Calculated properties

formula; space group; case; method; remark; result
Pd3AuBi2Sb6; R-3; -; r²SCAN; -; "a-axis length 9.482 Å; length of lattice vector c 11.25 Å; theoretical density 9.466 g/cm^3; mean nearest-neighbor separation 2.724 Å; shortest nearest-neighbor distance 2.705 Å"
FeIr3; Pm-3m; Cd incorporated on the Fe sublattice (Cd_Fe), 1 in 8; r²SCAN; doubtful; ΔE_sub 1.48 eV
ordered Mg0.125Zn0.875S0.875Te0.125; P1; In incorporated on the Zn sublattice (In_Zn) (site 3 of 7), 1 in 14; r²SCAN+SOC; doubtful: it includes the strain energy of another functional's geometry; ΔE_sub 1.95 eV
Rh3Ni4; I4/mmm; (001) slab, 12.2 Å film; GGA-PBEsol; -; E_vac − EF 5.28 eV
La2Rh2Pd; P4/mbm; (100) slab, 3.7 Å film; HSE; -; E_vac − EF 2.67 eV
HfTiCu; P4/nmm; (001) surface, 10.6 Å film; v2-sregTM; -; E_vac − EF 4.16 eV
ordered HgSe0.5Te0.5; I-42d; (110) slab, 9.0 Å film; rSCAN; -; electron affinity 4.49 eV
MgPdAuZn; F-43m; (110) slab, 11.1 Å film; r²SCAN; -; "mean nearest-neighbor separation 2.672 Å; distance between the top and bottom atomic planes of the slab 9.189 Å; shortest nearest-neighbor distance 2.604 Å"